DFT results

Al2TiO5 (space group Cmc21), point defect Si(Al) (site 1 of 2), 1/12 substitution by HSE06 (remark: doubtful: it includes the strain energy of another functional's geometry) -> substitution energy 1.9 eV
TaIrSi (space group P21/m), point defect Zn(Si) (next to 5 Ir and 4 Ta), 1/12 substitution by GGA-PBEsol -> substitution energy 1.9 eV
In2Ga3Sb5 (space group F222), point defect Ge(Sb) (next to 4 In and 2 Sb), 1/15 substitution by GGA-PBEsol -> substitution energy 0.2 eV
Ca3Ag3Ga (space group P-1), point defect Cd(Ga), 1/4 substitution by HSE06 -> substitution energy 0.3 eV